First-principles data

cubic BP, point defect F_P, neutral, F relaxed off-center
functional: HSE06 (partly with r²SCAN force constants) + T-matrix
remark: not checked against measurements; from a small supercell, whose images affect the defect strongly
lowest phonon resonance frequency (sharp or broad resonance) in the scattering phase shifts: 4.1 THz

bare rutile TiO2(110), reaction Ti(SCH3)2* + CH3SH(g) → Ti(SCH3)3* + H* (on O) at a top Ti atom (originally bonded to 5 O), 1.15 nm² cell
functional: r²SCAN+rVV10
remark: not checked against measurements; a state may be metastable; sensitive to the slab's thickness
reaction energy of the ligand's uptake: -0.40 eV